First-principles data

Formula & Space group & Case & Method & Remark & Solution enthalpy referenced to the pure solute element [eV] \\
\hline
epsilon-TaN & P-62m, hexagonal & isolated Si solute atom & DFT (r2SCAN) & it replaces Ta; with a chemical potential of -1.69 eV for the replaced atom & 1.32 \\